| compound | space group | system | method | remark | result |
|---|---|---|---|---|---|
| Y2ZnSnN4 | Pm | - | PBEsol | - | volume per atom 15.5 Å³ per atom |
| orthorhombic GaVO3 | Cmcm | (010) slab, slab thickness = 6.0 Å | r2SCAN | not the ground state | net magnetization 0.40 μB/atom |